Calculated properties

orthorhombic LaCl₃ (space group Pnma); DFT-r2SCAN; average volume per atom 26.1 A^3/atom
hexagonal CuTi₃Zr₂Sb₃ (space group P6₃/mcm); r²SCAN+rVV10; average volume per atom 18.8 A^3/atom
hexagonal Au₂YLaGe₂ (space group P6̄m2); DFT-r2SCAN; average volume per atom 22.4 A^3/atom
N2S3O (space group P21); r²SCAN+D4; average volume per atom 19.1 A^3/atom